DFT results

HSE run on monoclinic HfO₂ in #14, N_O–Nb_Hf pair, charge -1, spin 1/2, on the O site with 4 Hf at a mean 2.20 Å, about C1 symmetry, nucleus: O with 2 Hf at 2.03 to 2.12 Å and 1 Nb at 2.10 Å, 2.1 Å from the atom with the most spin finished: isotropic ¹⁷O hyperfine constant A_iso = 3.76 MHz, ¹⁷O anisotropic hfi parameter (A∥ − a)/2 = -2.94 MHz, Voronoi atomic spin population ρ = 0.030 electrons, atomic p spin population ρ_p (PAW sphere) = 0.004 electrons